DFT results

formula & space group & system & theory & result \\
\hline
orthorhombic Th₂Tc₃Ga & Cmcm & - & linear response in PBEsol & λ 0.89 \\
trigonal LuCuCd₂Se₄ & P3m1 & temperature: 300, bands: hse06, carriers: electrons, doping: 19 & strained cells' stresses (r2SCAN+rVV10) & longitudinal modulus M passed to AMSET 85 GPa \\
La3CuSnO7 & P63 & - & DFT-r2SCAN & density 6.59 g/cm³; E_coh 6.00 eV per atom \\
hexagonal LuRh₆Ge₄ & P-6m2 & - & DFT-r2SCAN & energy width of the hyperbolic regime 0.00 eV; CIELAB chroma 4; lightness in CIE L*a*b* colour space 76; color coordinate a* 4; b* 0.00; smallest eigenvalue of the plasma frequency tensor 3.03 eV \\